DFT results

NiTa2As in #11, (100)-plane biaxial strain: +2%
functional: PBEsol+DMFT
maximum dynamically screened moment of a d shell in the paramagnetic state: 0.062 μB
largest instantaneous d-electron local moment: 1.037 μB
mass enhancement factor: 1.096

Zn5FeZr in #123
functional: PBEsol+DMFT
maximum dynamically screened moment of a d shell in the paramagnetic state: 1.720 μB
largest instantaneous d-electron local moment: 2.166 μB
mass enhancement factor: 3.411

RhSrBaH5 in #44
functional: PBEsol+DMFT
maximum dynamically screened moment of a d shell in the paramagnetic state: 0.000 μB
largest instantaneous d-electron local moment: 1.018 μB

FePdSrAs2 in #22, uniaxial ε_[001] = +2.4%, ε⊥ = 0
functional: PBEsol+DMFT
maximum dynamically screened moment of a d shell in the paramagnetic state: 1.971 μB
largest instantaneous d-electron local moment: 2.413 μB

PdCoIr2Si2 in #156, (0001)-plane biaxial strain: -2%
functional: PBEsol+DMFT
maximum dynamically screened moment of a d shell in the paramagnetic state: 1.199 μB
largest instantaneous d-electron local moment: 1.677 μB
mass enhancement factor: 2.320

Ni2Pt3Co2 in #107
functional: PBEsol+DMFT
maximum dynamically screened moment of a d shell in the paramagnetic state: 1.330 μB
largest instantaneous d-electron local moment: 1.793 μB
mass enhancement factor: 2.628

Al3GaMn in #74
functional: PBEsol+DMFT
maximum dynamically screened moment of a d shell in the paramagnetic state: 0.554 μB
largest instantaneous d-electron local moment: 1.971 μB
mass enhancement factor: 1.489

TiCoAl in P-62m
functional: PBEsol+DMFT
maximum dynamically screened moment of a d shell in the paramagnetic state: 0.263 μB
largest instantaneous d-electron local moment: 1.615 μB
mass enhancement factor: 1.440

Co7Fe in #47
functional: PBEsol+DMFT
maximum dynamically screened moment of a d shell in the paramagnetic state: 1.924 μB
largest instantaneous d-electron local moment: 2.456 μB

Sn2MnSe3S3 in Cm, +1% biaxial strain in the (001) plane
functional: PBEsol+DMFT
maximum dynamically screened moment of a d shell in the paramagnetic state: 3.430 μB
largest instantaneous d-electron local moment: 3.635 μB

NiVCl4I2 in #12
functional: PBEsol+DMFT
maximum dynamically screened moment of a d shell in the paramagnetic state: 2.113 μB
largest instantaneous d-electron local moment: 2.483 μB

C12H12F4CuN2 in #2
functional: PBEsol+DMFT
maximum dynamically screened moment of a d shell in the paramagnetic state: 0.919 μB
largest instantaneous d-electron local moment: 0.972 μB

ordered MnAl0.5Ga0.5 in #123
functional: PBEsol+DMFT
maximum dynamically screened moment of a d shell in the paramagnetic state: 2.378 μB
largest instantaneous d-electron local moment: 2.847 μB

Cu3NiPt4 in #123, +1.5% [100] uniaxial strain
functional: PBEsol+DMFT
maximum dynamically screened moment of a d shell in the paramagnetic state: 0.434 μB
largest instantaneous d-electron local moment: 1.084 μB
mass enhancement factor: 1.335

Cr2Ca3O7 in #139
functional: PBEsol+DMFT
remark: not the ground state
maximum dynamically screened moment of a d shell in the paramagnetic state: 1.671 μB
largest instantaneous d-electron local moment: 2.252 μB
mass enhancement factor: 3.337

Cu4NiSi2S7 in C2, at 3 GPa
functional: PBEsol+DMFT
maximum dynamically screened moment of a d shell in the paramagnetic state: 0.743 μB
largest instantaneous d-electron local moment: 1.066 μB
mass enhancement factor: 1.499